Calculated properties

formula & symmetry & case & theory & result & experimental value \\
\hline
(3̄21) Ta₃Ni₇ surface & P1̄ & NSP calculation & r2SCAN meta-GGA & work function 4.74 eV & - \\
Ga₂GeO₅ & Cmcm & - & HSE06 hybrid DFT & calculated least direct gap 4.79 eV; calculated band gap with spin-orbit coupling 4.57 eV; density 5.68 g/cm³; energy above competing phases 51 meV/atom & Ga2GeO5 (Pnnm): density 4.98 g/cm³ \\
ZnInPS & R3m & - & r2SCAN meta-GGA & density 4.40 g/cm³; energy above competing phases 67 meV/atom; cohesive energy 3.17 eV/atom & - \\
(111̄) Y₁₅Ag₁₆ScSe₃₂ surface & P1 & - & r2SCAN meta-GGA & surface energy 0.56 J/m2 & - \\
ZrPdSn & F4̄3m & - & G0W0 with spin-orbit coupling & calculated band gap 0.63 eV & - \\
(101̄0) Nb₃S₄ surface & P6₃/m & - & the study of adsorption in HSE06 (starting from r²SCAN's structures) & adsorption energy of H by HSE06 -1.15 eV & - \\
SnAsTe3 & R3m & - & r²SCAN+D4 & density 6.37 g/cm³; energy above competing phases 27 meV/atom; states at Fermi level 0.47 per eV per atom & - \\
Hf₂In₄Ga & P4/mbm & - & r2SCAN meta-GGA & shear modulus 56 GPa; Young's modulus 138 GPa & - \\